We ran r2SCAN meta-GGA on HfSc$_{5}$N$_{4}$(401) [C2/m] and found that its specific surface energy is 1.8 J m-2.

We ran r2SCAN meta-GGA on the (110) surface of Gd2Ru2O7 [Fd-3m] and found that its specific surface energy is 1.4 J m-2.